| Compound | System | Theory | Remark | Result |
|---|---|---|---|---|
| CdS:Br (wurtzite, P6₃mc) with Br replacing 2.78% of the S atoms (5.5×10²⁰ cm⁻³) | regular array of uncharged dopant atoms, r2SCAN+rVV10-optimized cell of the undoped host, spin-orbit effects omitted | HSE06 on r2SCAN geometries | not checked against measurements | rigid-band E_F − E_CBM of the pure host at equal electron concentration 0.954 eV; g(E_F) of the undoped host in the rigid-band model at equal electron concentration 1.2e+21 per eV per cm³ |
| BAs (F-43m) with Sn on 6.25% of the B sites (2.3×10²¹ cm⁻³) | periodic array of neutral dopants, at the undoped r2SCAN lattice, no spin-orbit coupling | LAK on r2SCAN geometries | not checked against measurements | rigid-band E_F − E_CBM of the pure host at equal electron concentration 0.436 eV; g(E_F) of the undoped host in the rigid-band model at equal electron concentration 9.3e+21 per eV per cm³ |
| P63mc ZnO containing 2.6×10²¹ cm⁻³ of Hf_Zn substitutional defects (6.25% of Zn sites) | periodic impurity array (q = 0), undoped r2SCAN latt. params., site sym. 3m, w/o SOC | LAK on r2SCAN geometries | not checked against measurements; another form is close in energy, and other methods may prefer it; the Fermi level is uncertain | E_F − E_C 2.192 eV |
| Si-substituted BP (F-43m, B-site dopant fraction 6.25%, dopant concentration 2.7×10²¹ cm⁻³) | neutral dopants on a regular lattice, r2SCAN cell of the dopant-free crystal, SOC off | DFT-r2SCAN | not checked against measurements | Fermi energy above the conduction band edge for jellium doping of the pure host to the same electron density 0.469 eV |
| Sn_Ga-doped α-Ga2O3 (R-3c) at 6.25% Ga-site occupancy (2.6×10^21 cm^-3) | neutral dopants on a regular lattice, r2SCAN cell of the dopant-free crystal, SOC off | TASK on r2SCAN geometries | not checked against measurements | Fermi energy above the conduction band edge for jellium doping of the pure host to the same electron density 1.740 eV |
| Hf_Ga-doped α-Ga2O3 (R-3c) at 3.12% Ga-site occupancy (1.3×10^21 cm^-3) | neutral dopants on a regular lattice, r2SCAN cell of the dopant-free crystal, SOC off | DFT-r2SCAN | not checked against measurements | Fermi energy above the conduction band edge for jellium doping of the pure host to the same electron density 1.284 eV |
| P-4m2 phase of GaAlAs2 with silicon substituted for 6.25% of its aluminum atoms (6.8×10²⁰ dopants per cm³) | chemically ordered alloy, periodic neutral impurities, r2SCAN lattice of the undoped host, spin-orbit coupling neglected | HSE06 on r2SCAN geometries | not checked against measurements; the sampled k-points may miss some valleys | E_F − E_C 0.388 eV |
| Zn2SnO4 (P4122) with H on 3.12% of the O sites (1.5×10²¹ cm⁻³) | periodic array of neutral dopants, site beside 3 Zn and 1 Sn, at the undoped r2SCAN lattice, site symmetry 1, no spin-orbit coupling | HSE06 on r2SCAN geometries | not checked against measurements; the Fermi level is uncertain | E_F − E_C 1.113 eV |
| BP (F-43m) with C on 6.25% of the B sites (2.7×10²¹ cm⁻³) | periodic array of neutral dopants, at the undoped r2SCAN lattice, no spin-orbit coupling | TASK on r2SCAN geometries | not checked against measurements | rigid-band E_F − E_CBM of the pure host at equal electron concentration 0.496 eV; g(E_F) of the undoped host in the rigid-band model at equal electron concentration 8.7e+21 per eV per cm³ |
| I-doped InGaZnO4 (R3m, 1.56% of O sites, 7.7×10²⁰ cm⁻³) | Ga and Zn in separate layers, periodic neutral dopants, site beside 1 Ga and 3 Zn, undoped r2SCAN lattice, no SOC | DFT-r2SCAN | not checked against measurements | Fermi energy above the conduction band edge for jellium doping of the pure host to the same electron density 1.003 eV |
| Hf-doped InGaZnO4 (R3m, 4% of In sites, 4.9×10²⁰ cm⁻³) | Ga/Zn layer-ordered crystal, charge-neutral dopants repeated periodically, cell at the pristine-host r2SCAN lattice, dopant site 3m, spin-orbit omitted | LAK on r2SCAN geometries | not checked against measurements; another form is close in energy, and other methods may prefer it | rigid-band E_F − E_CBM of the pure host at equal electron concentration 0.762 eV; g(E_F) of the undoped host in the rigid-band model at equal electron concentration 1.2e+21 per eV per cm³ |
| chlorine-doped anatase TiO2 (I41/amd), 1.56% O-site substitution, 9.1×10²⁰ cm⁻³ | periodic charge-neutral dopants, lattice of the undoped crystal from r2SCAN, site point group m, no spin-orbit coupling | LAK on r2SCAN geometries | not checked against measurements; another form is close in energy, and other methods may prefer it | rigid-band E_F − E_CBM of the pure host at equal electron concentration 0.308 eV; g(E_F) of the undoped host in the rigid-band model at equal electron concentration 5.4e+21 per eV per cm³ |
| InP (F-43m) at a substitutional Zr doping level of 6.1×10²⁰ cm⁻³ (In-site dopant fraction x = 3.12%) | periodic neutral dopants, r2SCAN+rVV10 lattice of the undoped material, dopant site symmetry -42m, SOC not included | DFT-r2SCAN | not checked against measurements; another form is close in energy, and other methods may prefer it; the band is ill-defined at some k-points; dopant states pin the Fermi level, so the carrier count is an estimate | E_F − E_C 0.186 eV |